Simulation summary

Ca3Zr3Sn2C2 (space group P-4m2) by RPBE → formation energy per atom -0.41 eV per atom
Zn$_3$InAlO$_6$ (space group #160) by RPBE (remark: doubtful: it includes the strain energy of another functional's geometry) → formation energy per atom -1.81 eV per atom
Sr$_2$AgO$_6$I (space group #225) by GGA-PBE → formation energy per atom -1.31 eV per atom
Ga$_6$SbAs$_5$ (space group #156) by MACE-MPA-0+D3(BJ) (machine-learned potential) → formation energy per atom -0.26 eV per atom
Pb$_3$TiF$_{10}$ (space group #47) by PET-MAD-S 1.6 (machine-learned potential) → formation energy per atom -2.86 eV per atom
La$_2$CuHfS$_6$ (space group #225) by r²SCAN (remark: doubtful: it includes the strain energy of another functional's geometry) → formation energy per atom -1.55 eV per atom
W$_2$S$_3$Se (space group #156) by PBE+rVV10L → formation energy per atom -0.80 eV per atom
rocksalt GeSe (space group #225) by PET-MAD-S 1.6 (machine-learned potential) → formation energy per atom -0.14 eV per atom; vs lab value: GeSe (Pnma): formation enthalpy -50.3 kJ/mol, or -0.261 eV/atom (298.15 K, fluorine combustion calorimetry)
Ga$_2$Al$_2$AsN$_3$ (space group #42) by r2SCAN+D3(BJ) (remark: doubtful: it includes the strain energy of another functional's geometry) → formation energy per atom -0.73 eV per atom
TaCo2Al (space group P4/mmm) by MACE-MPA-0 (machine-learned potential) (remark: doubtful: it relaxed to a cell whose proportions differ from the given one's by over 8%) → formation energy per atom -0.40 eV per atom
NbHf$_2$C$_2$N (space group #156) by GGA-PBEsol → formation energy per atom -1.19 eV per atom
SnGe$_7$C$_4$ (space group #8) by PET-MAD-S 1.6 (machine-learned potential) → formation energy per atom 0.64 eV per atom
Ge$_3$N$_4$ (space group #220) by GGA-PBEsol (remark: doubtful: it includes the strain energy of another functional's geometry) → formation energy per atom -0.15 eV per atom; vs lab value: Ge3N4 (phase not stated): formation enthalpy -61.9 kJ/mol (298 K)
Ni$_3$Sn$_3$Si (space group #8) by WC (remark: doubtful: it includes the strain energy of another functional's geometry) → formation energy per atom -0.28 eV per atom
Sr2AlTaO6 (space group P4/mmm) by GGA-PBE (remark: doubtful: it includes the strain energy of another functional's geometry) → formation energy per atom -3.00 eV per atom
Sc$_2$AlBN$_4$ (space group #6) by LDA (remark: doubtful: it includes the strain energy of another functional's geometry) → formation energy per atom -1.58 eV per atom
Na$_2$La$_2$Zr$_3$O$_{10}$ (space group #139) by GGA-PBEsol → formation energy per atom -3.10 eV per atom
Hf$_3$VC$_4$ (space group #221) by r²SCAN → formation energy per atom -0.91 eV per atom
Sc$_2$InGaO$_6$ (space group #187) by GGA-PBEsol → formation energy per atom -2.60 eV per atom
YCo2Si2 (space group I4/mmm) by r²SCAN (remark: doubtful: it includes the strain energy of another functional's geometry) → formation energy per atom -0.79 eV per atom
AsSbSeTe2 (space group C2/m) by LDA → formation energy per atom -0.11 eV per atom
HfZr$_3$O$_8$ (space group #221) by r²SCAN → formation energy per atom -3.70 eV per atom
AuIn$_4$ (space group #68) by GGA-PBEsol → formation energy per atom -0.12 eV per atom
Sr$_3$P$_4$ (space group #43) by r²SCAN → formation energy per atom -1.14 eV per atom